In2BiSb (space group I-42d), (110) surface plane
functional: r²SCAN+rVV10
surface formation energy: 0.48 J m⁻²